Computed values

| Crystal | System | Functional | Remark | E_seg at the most favorable segregation site, relative to a substitutional site in bulk Rh (negative if bound) [eV] |
|---|---|---|---|---|
| fluorine at the Σ3 (112)[1-10] symmetric tilt grain boundary in fcc rhodium | A = 0.71 nm² per solute | PBEsol | the same calculation in r2SCAN missed its lab check | -1.04 |